First-principles data

a collision-limit estimate on ωB97M-V//PBE0-D3(BJ) predicts that the gas-phase reaction SiCl2(AsH3) → SiCl2 + AsH3 (remark: not checked against measurements; at the collision or kT/h limit) has a log10 k_∞ (s⁻¹), upper bound, 200 °C of 13.0.